First-principles data

- Cd5SeTe4 [R3m, no. 160], on the lattice of Hg5SeTe4: PBEsol frequency of the lowest Γ-point optical mode (negative values denote imaginary frequencies) 21.33 1/cm
- NaLiBe2Sb2 [P-3m1, no. 164]: HSE12 theoretical bandgap energy 1.55 eV
- CdHgZn2S4 [P-42m, no. 111]: HSE06 theoretical minimum direct band gap 1.981 eV
- Sb2Se2ICl [C2/m, no. 12]: rVV10 heat of formation -0.55 eV per atom
- Hf3Zn2In [P4/mmm, no. 123]: PBEsol (remark: without LO-TO splitting) highest phonon wavenumber at q = 0 (without LO–TO splitting) 189 1/cm
- TiNi2P2 [I4/mmm, no. 139]: PET-OMat-S (machine-learned potential) elastic stiffness c44 30.25 GPa, ν (Hill average) 0.379, polycrystalline longitudinal sound velocity 6.350 km/s, transverse acoustic velocity vT in polycrystalline form 2.807 km/s, θD^el 408.1 K
- NaLaTe2 [R-3m]: r2SCAN frequency of the lowest Γ-point optical mode (negative values denote imaginary frequencies) 87.28 1/cm, mean clamped-ion dielectric constant 6.290, direction-averaged n(0) 2.508, extraordinary minus ordinary refractive index -0.289
- akimotoite (MgSiO3) [R-3, no. 148], +4.5% shear strain between [11-20] and [0001]: DD-RSH-CAM theoretical minimum direct band gap 10.47 eV; vs experiment: unstrained MgSiO3 (enstatite, Pbca): band gap = 8.8 eV (300 K, normal-incidence specular reflectance)
- Pb3CdSe4 [C2/m, no. 12]: r2SCAN V/N 27.8 A^3/atom
- CsCl-type TiRu, -4.5% uniaxial strain along [111]: LDA (remark: without LO-TO splitting) highest phonon wavenumber at q = 0 (without LO–TO splitting) 272 1/cm
- InAlSe2 [Cc, no. 9]: LDA (remark: doubtful: it includes the strain energy of another functional's geometry) heat of formation -0.64 eV per atom
- BaCaSe6 [Amm2, no. 38]: HSE06 average electron effective mass 0.30 m_e
- Sc4TiVPd6 [C2/m]: PBEsol+DMFT maximum dynamically screened moment of a d shell in the paramagnetic state 3.323 Bohr magnetons, maximum instantaneous local moment of a d shell 3.523 Bohr magnetons
- Cs2Rb6TeSe3 [Fmm2, no. 42]: HSE06 heat of formation -1.14 eV per atom
- Sr2BiI [R-3m, no. 166]: r2SCAN theoretical bandgap energy 1.40 eV
- Hf4Al3 [P6/mmm, no. 191]: LDA heat of formation -0.41 eV per atom